WC gives the magnesium mercury oxide MgHg$_{2}$O$_{3}$ (space group #164) a calculated E$_{gap}$ of 0.0 eV.
HISS gives the zirconium nickel silicide ZrNi$_{2}$Si$_{2}$ (space group #139) (+2.4% biaxial strain in the (001) plane) a calculated E$_{gap}$ of 0.0 eV.